DFT results

We ran optB88-vdW//rev-vdW-DF2 on atomic H adsorbed on Ru(0001) precovered with 2.5 chd per nm² (1.59 nm² cell, chd: 1,3-cyclohexadiene) (remark: the same calculation in rev-vdW-DF2 missed its lab check on clean surfaces; the clean surface's cell may differ in width) and found that its change in adsorption energy relative to the clean surface (positive = weaker binding) is 0.11 eV.